Sc₃BN (space group #107)
functional: r2SCAN meta-GGA
ΔH_f: -0.82 eV/atom

NbPdSi (space group #62)
functional: DFT (PBE)
ΔH_f: -0.69 eV/atom